First-principles data

amorphous ternary oxide containing gallium and zinc in a mole ratio of 2 to 1, O atom (bonded to 2 Ga and 1 Zn; 2.81 Å from the defect) at an O vacancy (charge 0; the missing O was bonded to 3 Ga; nearest metals Ga at 1.4 Å, Ga at 1.6 Å, Ga at 2.0 Å, Zn at 3.4 Å and Ga at 3.5 Å) by HSE06 on r2SCAN geometries (remark: such values missed their lab check; a learned potential made the glass) => electric quadrupole coupling constant C_Q of the O-17 nucleus 6.06 MHz
Te-doped AlN (P63mc, 2.78% of N sites substituted, 1.3×10²¹ cm⁻³), periodic array of neutral dopants, undoped r2SCAN lattice, site symmetry m, no SOC by TASK on r2SCAN geometries (remark: not checked against measurements; the valence band edge is ill-defined) => calculated band center of the lowest spin-majority impurity band in the band gap, measured from the valence band maximum 0.59 eV, calculated E_min(IB, majority spin) − E_VBM for the lowest in-gap impurity band 0.20 eV, calculated top of the lowest majority-spin impurity-derived gap band above Ev 1.04 eV, fractional occupation of the lowest-energy majority-spin impurity band in the gap 100 %, share on Te of the lowest majority-spin impurity band in the gap 41 %, percentage of the lowest majority-spin in-gap impurity band on the neighbors of Te 7 %
amorphous ternary oxide containing indium and zinc in a mole ratio of 1 to 1, In atom (bonded to 6 O; 3.66 Å from the defect) at an O vacancy (charge 0; the missing O was bonded to 2 In and 2 Zn; nearest metals In at 1.7 Å, In at 2.0 Å, Zn at 2.1 Å, Zn at 2.5 Å and In at 3.6 Å) by r²SCAN (remark: such values missed their lab check, which had only other elements; a learned potential made the glass) => ¹¹⁵In nuclear quadrupole coupling constant (C_Q) 27 MHz, asymmetry ηQ of the quadrupole coupling tensor 0.81
Co(CO)(NO)_ad on the CoAl(110) facet terminated by both Al and Co and already bearing O adatoms at an areal density of 11.0 nm⁻², A = 0.91 nm² by rev-vdW-DF2 (remark: this method missed its lab check on clean surfaces; the surface itself rearranges; a ligand is bound by another atom than usual) => adsorption energy relative to that on the clean surface (positive = destabilized) 0.91 eV
GaN, Pd-on-Ga substitution, charge -1, spin 1, about Cs symmetry, nucleus: Pd with 4 N at 2.14 to 2.16 Å, part of the defect and with the most spin by HSE06 (remark: transition-metal guests' couplings missed their lab check; the orbital term is left out, and may be large) => smallest-magnitude principal value of the ¹⁰⁵Pd hyperfine tensor 50.0 MHz, principal ¹⁰⁵Pd hyperfine coupling of middle magnitude 82.1 MHz, largest-magnitude principal value of the ¹⁰⁵Pd hyperfine tensor 87.7 MHz, core-polarization contribution to the ¹⁰⁵Pd Fermi-contact hyperfine term 19.4 MHz
conversion of surface-bound SiH(CH₃)₃ to surface-bound Si(CH₃)₃ and one H adatom on Ir(111) with acac preadsorbed at an areal density of 3.1 nm⁻², 1.61 nm² cell, acac: acetylacetonate by RPBE//rev-vdW-DF2 (remark: the layer has a lower arrangement that the search missed; the barrier may be too high, as the path starts above the reactants' lowest state; the layer rearranges into a higher form than its reference, and a lower one may exist; the search may have missed a lower arrangement of the layer; the clean surface's value is doubtful; the clean surface's cell may differ in width) => coverage-induced shift of the transition-state energy from its clean-surface value, both relative to the gas phase 3.00 eV
CH₃CHC* dissociation to CH₂CHC* + H* on the (110) face of Al-terminated D0₂₃ (ZrAl3-type) ZrAl₃ by r2SCAN+rVV10//rev-vdW-DF2 (remark: the same calculation in rev-vdW-DF2 missed its lab check) => reaction barrier measured from the adsorbed reactant 1.24 eV
bare tetragonal SrTiO3(001), SrO-ended, ordered monolayer of the thiol C8H18S (R-SH → RS* + H*, R = octyl, H* on a surface anion), surface density 4.95 molecules per nm², 3 in each cell by rev-vdW-DF2 (remark: this kind of calculation missed its lab check; such changes were mostly too negative; protons moved, so the layer isn't quite the equation's product) => coating-induced work function change Δφ from the vacuum level shift under flat-band conditions 1.90 eV